Computed values

r²SCAN+rVV10 gives Ba2TeS (R-3m) an atomic volume of 38 A^3/atom.